When MgZnSi2O6 (C2/c) (at 600 K) is calculated with r2SCAN, the intragranular κ_lat along the a axis (grain size 100 nm) is 2.4 W/m-K, the lattice thermal conductivity along the b axis within a single 100 nm grain is 2.1 W/m-K and the lattice contribution to the thermal conductivity along c within one grain of size 100 nm is 4.8 W/m-K.

When Ba₂Si₃O₈ (P2₁/c) (temp. 600 K) is calculated with r2SCAN, the intragranular κ_lat along the a axis (grain size 100 nm) is 0.99 W/m-K, the lattice thermal conductivity along the b axis within a single 100 nm grain is 1.5 W/m-K and the lattice contribution to the thermal conductivity along c within one grain of size 100 nm is 0.85 W/m-K.

We ran r2SCAN on Al₂(HPO₃)₃ (P6₃/m) (temp. 600 K) and found that its intragranular κ_lat along the a axis (grain size 100 nm) is 1.3 W/m-K, its lattice thermal conductivity along the b axis within a single 100 nm grain is 1.3 W/m-K and its lattice contribution to the thermal conductivity along c within one grain of size 100 nm is 4.6 W/m-K.

We ran r2SCAN on CuZn₂AlSe₄ (I-42m) (temp. 600 K) and found that its intragranular κ_lat along the a axis (grain size 100 nm) is 2.1 W/m-K, its lattice thermal conductivity along the b axis within a single 100 nm grain is 2.1 W/m-K and its lattice contribution to the thermal conductivity along c within one grain of size 100 nm is 2.2 W/m-K.

We ran r2SCAN+U on NiIr₂F₉ (P321) (temp. 300 K) and found that its intragranular κ_lat along the a axis (grain size 100 nm) is 2.7 W/m-K, its lattice thermal conductivity along the b axis within a single 100 nm grain is 2.7 W/m-K and its lattice contribution to the thermal conductivity along c within one grain of size 100 nm is 3.7 W/m-K.

We ran r2SCAN on Ca₂ZnP₂ (Cmc2₁) (temp. 300 K) and found that its intragranular κ_lat along the a axis (grain size 100 nm) is 3.0 W/m-K, its lattice thermal conductivity along the b axis within a single 100 nm grain is 1.3 W/m-K and its lattice contribution to the thermal conductivity along c within one grain of size 100 nm is 2.0 W/m-K.

We ran r2SCAN+rVV10 on Sr3As4 (Fdd2) (at 600 K) and found that its intragranular κ_lat along the a axis (grain size 100 nm) is 0.86 W/m-K, its lattice thermal conductivity along the b axis within a single 100 nm grain is 0.79 W/m-K and its lattice contribution to the thermal conductivity along c within one grain of size 100 nm is 0.80 W/m-K.

When CrVO₃ (R-3) (temp. 600 K) is calculated with r2SCAN+U, the intragranular κ_lat along the a axis (grain size 100 nm) is 9.7 W/m-K, the lattice thermal conductivity along the b axis within a single 100 nm grain is 9.7 W/m-K and the lattice contribution to the thermal conductivity along c within one grain of size 100 nm is 11 W/m-K.

When AgNiF₆ (P2₁/c) (temp. 600 K) is calculated with r2SCAN+U, the intragranular κ_lat along the a axis (grain size 100 nm) is 3.0 W/m-K, the lattice thermal conductivity along the b axis within a single 100 nm grain is 3.4 W/m-K and the lattice contribution to the thermal conductivity along c within one grain of size 100 nm is 2.9 W/m-K.

We ran r2SCAN on Bi2CuPtO6 (P21/c) (at 300 K) and found that its intragranular κ_lat along the a axis (grain size 100 nm) is 4.7 W/m-K, its lattice thermal conductivity along the b axis within a single 100 nm grain is 3.5 W/m-K and its lattice contribution to the thermal conductivity along c within one grain of size 100 nm is 3.1 W/m-K.

We ran r2SCAN+U on MnTiGeO₆ (P4₂nm) (temp. 600 K) and found that its intragranular κ_lat along the a axis (grain size 100 nm) is 6.1 W/m-K, its lattice thermal conductivity along the b axis within a single 100 nm grain is 6.1 W/m-K and its lattice contribution to the thermal conductivity along c within one grain of size 100 nm is 7.2 W/m-K.

When LaInPO (R-3m) (temp. 600 K) is calculated with r2SCAN, the intragranular κ_lat along the a axis (grain size 100 nm) is 3.1 W/m-K, the lattice thermal conductivity along the b axis within a single 100 nm grain is 3.1 W/m-K and the lattice contribution to the thermal conductivity along c within one grain of size 100 nm is 1.7 W/m-K.

When rutile NiF2 (P42/mnm) (at 300 K) is calculated with r2SCAN+U, the intragranular κ_lat along the a axis (grain size 100 nm) is 10 W/m-K, the lattice thermal conductivity along the b axis within a single 100 nm grain is 10 W/m-K and the lattice contribution to the thermal conductivity along c within one grain of size 100 nm is 18 W/m-K.

We ran r2SCAN+rVV10 on Zn2TeSe (Cm) (at 300 K) and found that its intragranular κ_lat along the a axis (grain size 100 nm) is 4.7 W/m-K, its lattice thermal conductivity along the b axis within a single 100 nm grain is 5.8 W/m-K and its lattice contribution to the thermal conductivity along c within one grain of size 100 nm is 5.1 W/m-K.

We ran r2SCAN+U on MnSn₂O₆ (P4₂/mnm) (temp. 300 K) and found that its intragranular κ_lat along the a axis (grain size 100 nm) is 15 W/m-K, its lattice thermal conductivity along the b axis within a single 100 nm grain is 15 W/m-K and its lattice contribution to the thermal conductivity along c within one grain of size 100 nm is 14 W/m-K.

When Sr₃AlN₃ (P6₃/m) (temp. 600 K) is calculated with r2SCAN, the intragranular κ_lat along the a axis (grain size 100 nm) is 1.6 W/m-K, the lattice thermal conductivity along the b axis within a single 100 nm grain is 1.6 W/m-K and the lattice contribution to the thermal conductivity along c within one grain of size 100 nm is 2.4 W/m-K.